H in Ti-doped Mo (3000 ppm Ti, 150 °C, −0.8 GPa); VASP (PBEsol) (remark: positive pressure is hydrostatic tension); binding energy to the trapping centre: 0.205 eV
H in Al with 2500 ppm of Sc impurities at 105 °C; DFT (PBE); binding energy to the trapping centre: 0.223 eV